Computed values

According to DFT-PBEsol, WC in P-6m2 (WC-type structure, in shear on (0001) along [2-1-10], other stresses relaxed) has a true shear stress (at 1.4% shear strain) of 4.49 GPa, a true shear stress (at 3.5% shear strain) of 11.1 GPa, a true shear stress (at 7% shear strain) of 21.6 GPa, a true shear stress (at 10.5% shear strain) of 30.9 GPa and a true shear stress (at 14% shear strain) of 38.3 GPa. At the RPBE level, an ordered alloy with C on 1 of 8 P sites in InP in F-43m (neutral In8P7C cell of symmetry F-43m, in shear on (111) along [11-2], other stresses relaxed) shows a true shear stress (at 1.4% shear strain) of 0.29 GPa, a true shear stress (at 3.5% shear strain) of 0.70 GPa, a true shear stress (at 7% shear strain) of 1.35 GPa, a true shear stress (at 10.5% shear strain) of 1.95 GPa, a true shear stress (at 14% shear strain) of 2.47 GPa and a true shear stress (at 17.5% shear strain) of 2.92 GPa. At the RPBE level, an ordered substitutional alloy with Te occupying 1/16 of the Si sites in Si in Fd-3m (Si₁₅Te (R3m), uncharged cell, pure shear stress on (111) along [11-2], other stresses zero) (remark: the cell distorts with no load, and only one orientation of that was followed; a metastable form, as the cell has a lower one with no load) shows a true shear stress (at 1.4% shear strain) of 0.49 GPa, a true shear stress (at 3.5% shear strain) of 1.17 GPa, a true shear stress (at 7% shear strain) of 2.19 GPa, a true shear stress (at 8.8% shear strain) of 2.61 GPa, a true shear stress (at 10.5% shear strain) of 2.95 GPa and a true shear stress (at 10.9% shear strain) of 2.96 GPa. According to DFT-r2SCAN, CdTe in F-43m (in shear on (001) along [110], other stresses relaxed) has a true shear stress (at 1.4% shear strain) of 0.28 GPa, a true shear stress (at 3.5% shear strain) of 0.70 GPa, a true shear stress (at 7% shear strain) of 1.38 GPa, a true shear stress (at 10.5% shear strain) of 2.04 GPa, a true shear stress (at 14% shear strain) of 2.65 GPa and a true shear stress (at 17.5% shear strain) of 3.21 GPa.